Calculations on Al2 Lu1 O6 Y1 (P-3m1) (under uniaxial strain of +2% in the [1-100] direction, other dimensions fixed) with HSE06+BSE yield a BSE refractive index at 589 nm of 1.982.
Measurements on CaSiO3 (amorphous) find a refractive index of 1.628 (at 589 nm). Calculations on cubic CaSiO3 perovskite (Pm-3m) with HSE06+BSE yield a BSE refractive index at 589 nm of 1.946.
Measurements on KAlO2 (cubic, Fd-3m) find a refractive index of 1.603 (single crystal, at 589 nm). Calculations on potassium metaaluminate (P6₃/mmc) with G0W0+BSE yield a BSE refractive index at 589 nm of 1.817.
With HSE06+BSE, we obtain for ytterbium oxide selenide (P-3m1) (at a pressure of 3 GPa) a BSE refractive index at 589 nm of 2.359.